DFT-PBEsol predicts that the (110) surface of Hf3TiPd2 [P4mm] (6.8 Å film) has an E_surf of 2.10 J/m².
DFT-PBEsol gives the (001) face of tetragonal TaTiGe [I4/mmm, No. 139] (21.2 Å thick layer) an E_surf of 1.60 J/m².